Simulation summary

Janus SnSSe in P3m1 was studied in MACE-MPA-0+D3(BJ) (machine-learned potential), where its bulk modulus equals 32 GPa.
Within HSE06@PBE, Zr$_{3}$GeSi$_{2}$N$_{8}$ in Pm is found to have a calculated smallest direct gap of 3.057 eV.
Within GGA-PBEsol, VTaN$_{2}$ in P$\bar{6}$ is found to have a formation energy of -1.2 eV/atom.
NiCo$_{2}$Fe$_{3}$ in Cmmm (+1.5% (010) biaxial strain, out-of-plane dimension fixed) was studied in GGA-PBE, where its net magnetic moment equals 2.1 μB/atom.
2H-WSe$_{2}$ in P6$_{3}$/mmc (+1% (0001) biaxial strain) was studied in PET-MAD-S 1.6+D3(BJ) (machine-learned potential), where its energy relative to the unstrained cell equals 2.897 meV/atom and its mean in-plane stress, positive in tension equals 2.193 GPa.
Within GGA-PBE, TaNb3P4 in Cmmm is found to have a density of states within about 0.2 eV of the Fermi level of 0.736 states/eV per atom.
Within r²SCAN, NbTiN$_{2}$ in P$\bar{6}$m2 (uniaxial [0001] strain of +3%, laterally clamped) is found to have a density of states within about 0.2 eV of the Fermi level of 0.442 states/eV per atom and a mean Fermi velocity of 3.568 10⁵ m/s.
A sheet of Ga$_{4}$SeS$_{3}$ (+0.8% in-plane uniaxial strain perpendicular to the shortest lattice vector) was studied in HSE06@PBE (remark: doubtful), where its ionization energy equals 6.6 eV.
Al$_{3}$InP$_{2}$As$_{2}$ in Pmm2 (under 1 GPa pressure) was studied in HSE06@PBE, where its calculated smallest direct gap equals 2.022 eV.
YbMg$_{2}$SbBi in P3m1 (uniaxial [0001] strain of -2.25%, laterally clamped) was studied in GGA-PBE, where its lowest optical phonon at the zone centre (negative if imaginary) equals 65.35 cm⁻¹.
Within GGA-PBEsol, InAlPAs in Pmm2 is found to have a lowest optical phonon at the zone centre (negative if imaginary) of 76.87 cm⁻¹.
Within SevenNet-l3i5 (machine-learned potential), CaCu5-type LaCo5 in P6/mmm (+2% biaxial strain in the (0001) plane, other dimensions held) is found to have an energy relative to the unstrained cell of 8.727 meV/atom and a mean in-plane stress, positive in tension of 4.624 GPa.
Within AM05, WSiC$_{2}$ in P3m1 is found to have a volume of 11 Å³/atom.
SnAl$_{3}$ in P6$_{3}$/mmc was studied in PET-OMAD-S (machine-learned potential), where its shear modulus (Hill average) equals 7.91 GPa, its Young's modulus (Hill average) equals 22.77 GPa, its elastic constant C11 equals 75.75 GPa, its elastic constant C12 equals 59.17 GPa, its elastic constant C13 equals 52.90 GPa and its elastic constant C33 equals 90.70 GPa.
Within PET-OMat-S (machine-learned potential), Ba$_{3}$B$_{2}$As$_{4}$ in P2$_{1}$2$_{1}$2$_{1}$ is found to have a formation energy of -0.6 eV/atom.
Within SCAN, W4CoAl7 in Imm2 is found to have a density of states within about 0.4 eV of the Fermi level of 0.608 states/eV per atom.
BiTaK$_{2}$O$_{6}$ in Fm$\bar{3}$m was studied in r²SCAN+D3(BJ)-ATM, where its volume equals 13 Å³/atom.
Ta5Ge3 in I4/mcm (+3.6% biaxial strain in the (001) plane, other dimensions held) was studied in GGA-PBE, where its calculated band gap equals 0.0 eV. Experimentally, unstrained Ta5Ge3 (α, I4/mcm) has a band gap of 0 eV (metallic, no gap).
Within DFT-LDA, LiBS$_{2}$ in P3m1 (uniaxial strain ∥ [0001]: -1%) (remark: doubtful: the k-points may have missed a band edge, or a crossing of bands) is found to have a mean electron effective mass of 0.40 m_e.
NiFeB$_{2}$ in Pmn2$_{1}$ (-2.4% (001) biaxial strain) was studied in GGA-PBE (remark: doubtful), where its density of states within about 0.2 eV of the Fermi level equals 0.363 states/eV per atom.
Within PET-OMat-S (machine-learned potential), YSc2InN4 in I-4m2 (+2.4% biaxial strain in the (110) plane) is found to have an energy relative to the unstrained cell of 15.95 meV/atom and a mean in-plane stress, positive in tension of 8.252 GPa.
Within GGA-PBE, SnCdTe$_{3}$ in R3m (uniaxial strain ∥ [1$\bar{1}$00]: +1.5%) is found to have a mean transverse strain of -0.521 %.
Within GGA-PBEsol, Sn$_{3}$Eu in Pm$\bar{3}$m (remark: not the ground state) is found to have a density of 8.215 g/cm³, a mean distance to the nearest neighbour of 3.311 Å, a lattice constant a of 4.683 Å and a mean distance from the Eu site to its 12 nearest neighbours of 3.311 Å.
Within GGA-PBE, VNbO4 in Pmmm (+1% biaxial strain in the (001) plane) is found to have a longest distance from O to its first shell of neighbours of 2.045 Å and a strain normal to the (001) plane of -0.483 %.